Simulation summary

Within r2SCAN+rVV10, Co<sub>2</sub>MnSi(110) [Fm-3m]/Bi<sub>2</sub>SiO<sub>5</sub>(110) [Cmc2<sub>1</sub>] (remark: this method failed a lab check: work of separation) is found to have a work of interfacial separation of 1.27 J/m².
Within r2SCAN+rVV10, NbRh<sub>3</sub>(110) [Pm-3m]/Cu<sub>2</sub>GeSe<sub>3</sub>(010) [Cc] (remark: this method failed a lab check: work of separation) is found to have a work of interfacial separation of 3.45 J/m².
Within HSE06 with r2SCAN's spin-orbit shift, MoSSe on PbBi2Te4 is found to have a calculated bandgap of the top layer of 1.94 eV.
Within r2SCAN+rVV10, P21/m V2O5(001) on P63mc CdSe(10-10) is found to have a work of interfacial separation of 0.252 J/m², a shortest nearest-neighbor distance across the interface of 2.33 Å and an interface dipole (ID) of 1.24 eV.
Within r2SCAN meta-GGA, Co in Cu at 700 K is found to have a free energy of solute segregation to grain boundaries of -0.079 eV, a grain boundary segregation energy for the lowest-energy site of -0.074 eV and a volume change per solute atom of 0.419 Å³.
Pnma LaAsTe(001) on P-3m1 La2O2Se(01-11) was studied in r2SCAN+rVV10 with HSE06 band edges, where its valence band lineup (film measured from the substrate) equals 1.42 eV and its conduction band lineup (film measured from the substrate) equals -1.38 eV.
Within r2SCAN+rVV10, Pt<sub>2</sub>Si(101) [I4/mmm]/La<sub>2</sub>SiO<sub>5</sub>(100) [P2<sub>1</sub>/c] is found to have a shortest nearest-neighbor distance across the interface of 1.71 Å and an interface dipole (ID) of 2.19 eV.
Within r2SCAN+rVV10, IrGe(011) [Pnma]/HfSe<sub>3</sub>(001) [P2<sub>1</sub>/m] is found to have a shortest nearest-neighbor distance across the interface of 2.49 Å and an interface dipole (ID) of -0.210 eV.
Nb<sub>5</sub>Si<sub>3</sub>(110) [I4/mcm]/Cu(110) [Fm-3m] was studied in r2SCAN+rVV10, where its work of interfacial separation equals 3.66 J/m², its shortest nearest-neighbor distance across the interface equals 2.36 Å and its ΔΦ (film relative to the substrate) equals -0.482 eV.
P-6m2 MoP(0001) on Fm-3m BaO(100) was studied in r2SCAN+rVV10 with HSE06 band edges (remark: this method failed a lab check: a barrier's change between two metals on one substrate), where its n-SBH equals 0.147 eV and its p-SBH equals 3.08 eV.
Within r2SCAN+rVV10, Pnma TiSi(210) on I4/mmm Ba2HfS4(001) is found to have a shortest nearest-neighbor distance across the interface of 2.49 Å and an interface dipole (ID) of 1.32 eV.
Within r2SCAN+rVV10, La<sub>2</sub>SiO<sub>5</sub>(10-1) [P2<sub>1</sub>/c]/CuBSe<sub>2</sub>(110) [I-42d] is found to have a work of interfacial separation of 0.790 J/m², a shortest nearest-neighbor distance across the interface of 1.39 Å and an interface dipole (ID) of -1.04 eV.
Within r2SCAN+rVV10, Ru<sub>5</sub>Si<sub>3</sub>(010) [Pbam]/YSi<sub>2</sub>(001) [I4<sub>1</sub>/amd] is found to have a work of interfacial separation of 3.97 J/m², a shortest nearest-neighbor distance across the interface of 2.25 Å and a ΔΦ (film relative to the substrate) of 0.164 eV.
LaLuO<sub>3</sub>(100) [Pnma]/MnF<sub>2</sub>(100) [P4<sub>2</sub>/mnm] was studied in r2SCAN+rVV10, where its work of interfacial separation equals 1.54 J/m², its shortest nearest-neighbor distance across the interface equals 1.95 Å and its interface dipole (ID) equals -0.821 eV.
a film of LaPt<sub>2</sub>(100) [Fd-3m] on TiO<sub>2</sub>(112) [I4<sub>1</sub>/amd] was studied in r2SCAN+rVV10 with HSE06 band edges (remark: this method failed a lab check: a barrier's change between two metals on one substrate), where its n-SBH equals 0.164 eV and its p-SBH equals 3.43 eV.
BN(0001) [P6<sub>3</sub>/mmc]/SrMg<sub>2</sub>Sb<sub>2</sub>(0001) [P-3m1] was studied in r2SCAN+rVV10, where its work of interfacial separation equals 0.302 J/m², its shortest nearest-neighbor distance across the interface equals 3.24 Å and its interface dipole (ID) equals -0.566 eV.